Simulation summary

Crystal  Symmetry  Case  measured  Method  Remark  Result
CsCl-type AlFe  -  -  -  DFT (LDA)  -  net magnetic moment 0.3 μB/atom
CoNiGeSi  Pmn2₁  -  -  MACE-MPA-0 (machine-learned potential)  -  lowest optical phonon at the zone centre (negative if imaginary) 122.5 cm⁻¹
HgAlInS₂Se₂  C2  neutral Hg vacancy, 35-atom cell  -  DFT (LDA)  -  net spin moment of the cell 1.946 μB; largest spin moment on one atom 0.488 μB
C40 vanadium disilicide  -  (0001) slab, 6.3 Å film  -  DFT-PBEsol  -  surface energy 2.4 J/m2
ordered InSe₀.₅S₀.₅  R3m  -  -  SevenNet-0+D3(BJ) (machine-learned potential)  -  elastic constant C44 4.91 GPa
YGa₂Al₃N₆  Cm  neutral Al vacancy (site 3 of 3), 36-atom cell, from the pure elements  -  MACE-MPA-0 (machine-learned potential)  -  formation energy 6.7 eV
ordered Hf₀.₅Ti₀.₅O₂  I4̄m2  -  Hf0.5Ti0.5O2 (orthorhombic, Pbcn): optical gap 3.42 eV (nanostructure, nanocrystalline sputtered film, allowed indirect transition, optical transmission)  GLLB-SC  -  theoretical band gap 4.3 eV
Rh  Fm-3m  (111) surface, 6.6 Å film  work function 5.2 eV (single crystal, (111) face)  rev-vdW-DF2  -  work function 5.4 eV
Pd₃In  Pm3̄m  (111) slab, 4.5 Å film  -  PET-MAD-S 1.6 (machine-learned potential)  -  surface energy 1.3 J/m2
CoNi3  I4/mmm  neutral Ni-on-Co antisite, 32-atom cell, Ni-rich  -  MACE-MPA-0 (machine-learned potential)  -  formation energy 0.0 eV
Ni4TiSiO8  F-43m  Bi substituting for Ni, 1 in 8  -  optB86b-vdW+U  -  net spin moment of the cell 13 μB; largest spin moment on one atom 1.795 μB
Mn₂Fe₂Co  C2/m  (110) slab, 11.1 Å film  -  optB86b-vdW  -  density of states within about 0.2 eV of the Fermi level 1.478 states/eV per atom; spin polarisation near the Fermi level 13.27 %; largest spin moment on one atom 2.492 μB
Pt₂ZnAg  P4/mmm  Cd on the Ag site, 1 in 8  -  PW91  -  density of states within about 0.4 eV of the Fermi level 0.403 states/eV per atom
SrZn₂Cu₃  P6/mmm  -  -  PET-OMAD-S (machine-learned potential)  -  elastic constant C44 38.20 GPa; highest zone-centre vibration of the computed cell 233.3 cm⁻¹; energy of mixing from SrCu5 and SrZn5 in the P6/mmm structure -21.47 meV/atom; Poisson's ratio (Hill average) 0.312; longitudinal speed of sound in a polycrystal 4.210 km/s; transverse speed of sound in a polycrystal 2.201 km/s
Pd₆GeSi₂  P3  neutral Si vacancy (site 2 of 2), 27-atom cell, from the pure elements  -  PET-MAD-S 1.6 (machine-learned potential)  -  formation energy 2.3 eV
LiBeBO3  P-1  (010) surface, 11.9 Å film  -  DFT-PBE  doubtful: it includes the strain energy of another functional's geometry  surface energy 1.4 J/m2
magnesium chromite (MgCr₂O₄)  I4₁/amd  F on the O site, 1 in 16  -  DFT (r2SCAN)  -  substitution energy 1.3 eV
Cu  Fm-3m  (111) surface, 22.7 Å film  Cu (Fm-3m): mean surface energy 1.725 J/m² (crystal-vapour)  DFT-PBE  doubtful: it includes the strain energy of another functional's geometry  surface energy 1.3 J/m2
chernovite (yttrium arsenate)  -  (110) slab, 10.0 Å film  -  DFT-PBEsol  -  ionization energy 7.6 eV
TiSiC2  P3m1  P substituting for C (site 6 of 6), 1 in 24  -  DFT (LDA)  doubtful: it includes the strain energy of another functional's geometry  substitution energy 0.9 eV
WTiC₂  -  film with its surfaces parallel to the (112̄0) planes, about 8 Å thick ({110} on the underlying cubic axes), with Zr for the outermost Ti  -  DFT-PBEsol  -  mean distance to the nearest neighbour 2.084 Å; height between the outermost atoms 6.310 Å; distance from a replaced site to the nearest atom of the rest of the film 2.189 Å
antifluorite potassium selenide  -  (111) slab, 4.3 Å film  -  PBE+D3  -  theoretical band gap 1.9 eV
chromium disilicide (CrSi₂)  P6₄22  P on the Si site, 1 in 18  -  DFT (LDA)  doubtful: the moment doesn't fit the electron count, so bands are partly filled on this k-mesh  net spin moment of the cell 0.849 μB; largest spin moment on one atom 0.251 μB
Hg2In3GaSe8  C2  -  -  DFT-PBEsol  -  volume 28 Å³/atom
HfZrTiN₃  P3m1  C on the N site (next to 3 Hf and 3 Zr), 1 in 12  -  DFT (LDA)  doubtful: it includes the strain energy of another functional's geometry  substitution energy 2.3 eV
FePTe₃  -  ultrathin sheet  -  RPBE  -  electron affinity 4.5 eV
lanthanum yttrium oxide (LaYO₃)  P3m1  Zr on the Y site, 1 in 6  -  SevenNet-0 (machine-learned potential)  -  substitution energy 1.4 eV
Sr₂PdO₃  Immm  neutral Pd vacancy, under +3.6% of biaxial strain in the (001) plane, 30-atom cell  -  MS2  doubtful  net spin moment of the cell 1.996 μB; largest spin moment on one atom 0.330 μB
Sr₂H₃I  P3̄m1  (112̄0) slab, 6.4 Å film  -  DFT (LDA)  -  ionization energy 4.1 eV
TaC  P63mc  (10-10) surface, 14.7 Å film  TaC (phase not stated): mean surface energy 1.29 J/m² (1373 K)  PET-OMat-S (machine-learned potential)  -  surface energy 1.8 J/m2
AlB2-type molybdenum diboride  -  (112̄0) slab, 6.0 Å film  -  DFT-PBEsol  -  surface energy 2.5 J/m2
YSc₄N₅  Immm  (010) slab, 6.9 Å film  -  revTPSS  -  electron affinity 3.2 eV